Computed values

## monoclinic InSe (space group C2/m)
HSE06 results
calculated smallest valence-to-conduction band separation at the same k-point: 1.87 eV
calculated band gap including spin-orbit coupling: 1.57 eV
experiment: InSe (rhombohedral, R3m): smallest direct gap 1.35 eV; InSe (γ): band gap 1.25 eV (direct, bulk)

## ScIn3Se6 (space group P21/m)
r2SCAN+rVV10 results
calculated smallest valence-to-conduction band separation at the same k-point: 1.20 eV